## ZrV3C4 (space group Pm-3m, #221)
HISS+SOC results
lowest zone-centre optic mode frequency (negative when imaginary): 200.4 cm⁻¹

## Cu2NiSiO4 (space group P2/m), +1.6% uniaxial strain along [001]
MACE-MPA-0 (machine-learned potential) results
lowest zone-centre optic mode frequency (negative when imaginary): 97.99 cm⁻¹

## Heusler MnCo2Ge, biaxial ε∥ = -4.5%, (001) plane
r²SCAN results
lowest zone-centre optic mode frequency (negative when imaginary): 218.8 cm⁻¹

## CaCdAg4 (space group F-43m, #216)
GGA-PBEsol results
lowest zone-centre optic mode frequency (negative when imaginary): 43.60 cm⁻¹
e-ph coupling constant: 0.402
electronic mean free path at room temperature: 8.822 nm

## Cs2LiAlF6 (space group P-3m1), on the lattice of Cs2LiRhF6
r²SCAN+D3(BJ) results
lowest zone-centre optic mode frequency (negative when imaginary): 45.65 cm⁻¹
average high-frequency dielectric constant: 2.097
mean long-wavelength refractive index: 1.448
Δn (ne − no): -0.012

## CuPO2 (space group I-42d, #122)
MACE-MPA-0 (machine-learned potential) results
lowest zone-centre optic mode frequency (negative when imaginary): -605.8 cm⁻¹

## SrC2 (space group P42/mnm)
BEEF-vdW results
lowest zone-centre optic mode frequency (negative when imaginary): -63.42 cm⁻¹

## TiSe (space group P-6m2, #187), constrained to the TiS lattice
LDA results
lowest zone-centre optic mode frequency (negative when imaginary): 370.9 cm⁻¹